DFT results

- monoclinic In2Se [C2/m], (001)-oriented surface, 12.2 Å thick film: PBEsol surface energy γ 0.4 J/m^2
- orthorhombic TiV3 [Cmcm], (001)-oriented surface, 6.3 Å thick film: MEAM (force field) surface energy γ 2.5 J/m^2
- MgPtPdAl [F-43m], (110) surface, 17.4 Å film: MACE-MPA-0 (machine-learned potential) surface energy γ 1.0 J/m^2
- ullmannite-type IrSbS, (001)-oriented surface, 9.0 Å thick film: r2SCAN+rVV10 surface energy γ 1.5 J/m^2
- tetragonal V5Mo4Rh [P4/mmm], (101)-oriented surface, 5.9 Å thick film: PBEsol surface energy γ 3.3 J/m^2
- LaAgZn2 [Pnma], (001) surface, 15.3 Å film: HSE06 (remark: doubtful: it includes the strain energy of another functional's geometry) surface energy γ 0.9 J/m^2
- orthorhombic Co3Cu2Al8 [Cmmm], (110)-oriented surface, 19.6 Å thick film: r2SCAN+rVV10 surface energy γ 1.7 J/m^2
- rhombohedral Ti3AgTe6 [R-3], (11-20)-oriented surface, 9.8 Å thick film: HSE06 (remark: doubtful: it includes the strain energy of another functional's geometry) surface energy γ 0.3 J/m^2
- InGa3N2As2 [P3m1], (11-20) surface, 3.6 Å film: HSE03 (remark: doubtful: it includes the strain energy of another functional's geometry) surface energy γ -0.1 J/m^2
- cubic NbWMo2 [F-43m], (110)-oriented surface, 9.0 Å thick film: HISS (remark: doubtful: it includes the strain energy of another functional's geometry) surface energy γ 3.4 J/m^2
- rhombohedral Rb2CdSnCl6 [R-3], (10-10)-oriented surface, 6.6 Å thick film: SevenNet-l3i5 (machine-learned potential) surface energy γ 0.1 J/m^2
- hexagonal Mg2Rh [P-62m], (10-10)-oriented surface, 19.4 Å thick film: rev-vdW-DF2 (remark: doubtful: it includes the strain energy of another functional's geometry) surface energy γ 1.3 J/m^2
- tetragonal CaAgCuSi2 [I-4m2], (100)-oriented surface, 4.1 Å thick film: AM05 surface energy γ 1.3 J/m^2
- tetragonal Ti2Sn [I4/mmm], (001)-oriented surface, 4.5 Å thick film: PBEsol surface energy γ 2.6 J/m^2
- rhombohedral SrCaNI [R-3m], (11-20)-oriented surface, 3.9 Å thick film: PBEsol surface energy γ 0.4 J/m^2
- rhombohedral ordered PbSe0.5Te0.5 [R3m], (11-20)-oriented surface, 6.5 Å thick film: HSE06 surface energy γ 0.3 J/m^2
- tetragonal PdNiCu4 [P4/mmm], (110)-oriented surface, 9.4 Å thick film: EAM (force field) surface energy γ 1.6 J/m^2
- rhombohedral MgSc2Au4In [R-3m], (11-20)-oriented surface, 9.4 Å thick film: PBEsol surface energy γ 1.2 J/m^2
- Ti3GaN [P4/mbm], (100) surface, 11.3 Å film: r²SCAN surface energy γ 2.2 J/m^2
- YbB12 [Fm-3m], (001) surface, 3.7 Å film: HSE06 (remark: doubtful: it includes the strain energy of another functional's geometry) surface energy γ 4.0 J/m^2
- hexagonal Ba4PdCuZn2 [P-6m2], (11-20)-oriented surface, 8.9 Å thick film: PET-OMat-S (machine-learned potential) surface energy γ 0.4 J/m^2
- tetragonal Fe3Co2 [P4/mmm], (110)-oriented surface, 7.9 Å thick film: MEAM (force field) surface energy γ 2.4 J/m^2
- Sc3RhNi2 [P4/mmm], (110) surface, 4.4 Å film: PBEsol surface energy γ 1.5 J/m^2
- BaSiTe3 [P-1], (010) surface, 7.7 Å film: r²SCAN surface energy γ 0.2 J/m^2